1. transition state of the gas-phase reaction Ru(cymene) + Si(OH)3(Si(OH)3) → Ru(Si(OH)3)2(cymene), singlet path; second reactant: a molecular model of an oxygen vacancy, which is an Si-Si bond; surface modeled: silica; cymene: p-cymene: ωB97X-D3(BJ) Si-Si distance (breaking bond) 2.35 Å, Si-Si Mayer bond order (breaking bond) 0.74, Ru-Si distance (shorter forming bond) 2.54 Å, Ru-Si Mayer bond order (shorter forming bond) 0.60, Ru-Si distance (longer forming bond) 2.58 Å, Ru-Si Mayer bond order (longer forming bond) 0.34
2. the first intermediate in the aqueous cleavage of the Si-Si bond of Si(OH)3-SiH(SiH3)2 (a cluster model of silicon) by HF2⁻, 3 further explicit waters, etchant at 1 mol/L, associative path; at this point: adduct: B3LYP-D4/C-PCM Si-Si distance (bond to the leaving group) 2.361 Å, Si-F distance (new bond) 1.765 Å, angle between the new bond and the bond to the leaving group 88 degrees
3. transition state in the aqueous cleavage of the Si-Si bond of SiH2(OH)-SiH3 (a cluster model of silicon) by water (helped by H3PO4), 3 further explicit waters, etchant at 1 mol/L, direct path with no adduct; at this point: Si-O forms, Si-Si breaks and 3 H transfers: B3LYP-D4/C-PCM Si-Si distance (bond to the leaving group) 3.091 Å, magnitude of the imaginary frequency 114 cm-1, Si-O distance (forming bond) 1.695 Å, angle between the forming bond and the bond to the leaving group 178 degrees
4. first transition state in the aqueous oxidation of the Si-Si bond of SiF3-Si(SiH3)(GeH3)2 (a cluster model of SiGe) by H2O2, 3 further explicit waters, etchant at 1 mol/L, multistep oxidation; at this point: Si-O forms and H transfer: B3LYP-D4/C-PCM Si-Si distance (bond to the leaving group) 2.340 Å, magnitude of the imaginary frequency 425 cm-1, Si-O distance (forming bond) 1.963 Å, angle between the forming bond and the bond to the leaving group 91 degrees
5. second intermediate on the aqueous OH⁻ pathway for breaking the Si-Si bond of the SiF3-SiH(SiH3)2 silicon cluster, 3 further explicit waters, etchant at 1 mol/L, associative path; at this point: with the bond broken and a new group on the center: B3LYP-D4/C-PCM Si-Si distance (bond to the leaving group) 4.463 Å, Si-O distance (new bond) 1.577 Å, angle between the new bond and the bond to the leaving group 74 degrees
6. initial transition state for neutral hydrolysis of the Si-Si bond of Si(OH)3-SiH2F (cluster model of Si) in water, 3 further explicit waters, in pure water, associative path; at this point: Si-O forms: B3LYP-D4/C-PCM Si-Si distance (bond to the leaving group) 2.336 Å, magnitude of the imaginary frequency 84 cm-1, Si-O distance (forming bond) 2.238 Å, angle between the forming bond and the bond to the leaving group 79 degrees
7. transition state in the aqueous oxidation of the Si-Si bond of SiH(OH)2-SiH3 (a cluster model of silicon) by H2SO5, 3 further explicit waters, etchant at 1 mol/L, its parts already together, one-step oxidation; at this point: 2 Si-O bonds form, Si-Si breaks, O-O breaks and 3 H transfers: B3LYP-D4/C-PCM Si-Si distance (bond to the leaving group) 2.360 Å, magnitude of the imaginary frequency 486 cm-1, Si-O distance (forming bond) 2.068 Å, angle between the forming bond and the bond to the leaving group 82 degrees
8. second intermediate in the aqueous cleavage of the Si-Si bond of SiH(OH)2-SiH3 (a cluster model of silicon) by HF with H3O⁺, 3 further explicit waters, etchant at 1 mol/L, its parts already together, associative path; at this point: with the bond broken and a new group on the center: B3LYP-D4/C-PCM Si-Si distance (bond to the leaving group) 4.124 Å, Si-F distance (new bond) 1.611 Å, angle between the new bond and the bond to the leaving group 151 degrees